First-principles data

r2SCAN+rVV10 gives cubic tin selenide (P2₁3) a total magnetic moment per atom of 0.00 μB per atom.

r2SCAN+rVV10 predicts that Zn₃Ga₆Al₄Ge₃P₁₆ (P4̄3n) has a total magnetic moment per atom of 0.00 μB per atom.

r²SCAN predicts that Ba₄BiAuGa₆Se₁₀S₆ (Pm) has a total magnetic moment per atom of 0.00 μB per atom.

r2SCAN+rVV10 predicts that CsZr6B3Te6 (P-31m) has a total magnetic moment per atom of 0.00 μB per atom.

r2SCAN+rVV10 predicts that BiSc₄IrSb₄I₃₀ (P1) has a total magnetic moment per atom of 0.00 μB per atom.

HSEsol gives La₃Cu₃Bi₄ (I4̄3d) a total magnetic moment per atom of 0.00 μB per atom.

r²SCAN gives NiAu₂In₆ (P3̄m1) a total magnetic moment per atom of 0.00 μB per atom.

r²SCAN predicts that L12 cerium trialuminide has a total magnetic moment per atom of 0.00 μB per atom.